{"compound": "cubic perovskite BaMoO3", "space_group": "Pm-3m", "method": "HSE", "bulk modulus [GPa]": 202}
{"compound": "tetragonal CuIn3As2Se2", "space_group": "P-4m2", "method": "GGA-PBEsol", "bulk modulus [GPa]": 59}
{"compound": "monoclinic Sr2CuF8", "space_group": "C2/m", "method": "SevenNet-0 (machine-learned potential)", "bulk modulus [GPa]": 51}
{"compound": "rhombohedral Sc2SbBi", "space_group": "R-3m", "method": "GGA-PBEsol", "bulk modulus [GPa]": 68}
{"compound": "Rh3Au", "space_group": "Pm-3m", "method": "GGA-PBEsol", "bulk modulus [GPa]": 257}
{"compound": "CaTiSiGeO7", "space_group": "P1", "method": "MACE-MPA-0+D3(BJ) (machine-learned potential)", "bulk modulus [GPa]": 140}
{"compound": "trigonal ZrSn2S6", "space_group": "P-31c", "method": "PET-OMat-S+D3(BJ) (machine-learned potential)", "bulk modulus [GPa]": 39}
{"compound": "cubic MgCuNiIn", "space_group": "F-43m", "method": "GGA-PBEsol", "bulk modulus [GPa]": 108}